First-principles data

- strontium copper zinc germanide SrCuZnGe2, (100)-oriented slab, ~9 Å thick, indexed on the ordered crystal's axes, outermost Zn replaced by In: GGA-PBEsol average nearest-neighbor distance 2.625 angstrom, z_max − z_min of the atomic positions 7.299 angstrom, first-neighbor distance from a substitutional site to the film's host atoms 2.725 angstrom
- Hf-Pd-In compound HfPdIn (P-62m), (10-10) surface plane, 19.7 Å thick film: r²SCAN average nearest-neighbor distance 2.751 angstrom, film thickness (nucleus to nucleus) 17.74 angstrom, min. internuclear distance 2.681 angstrom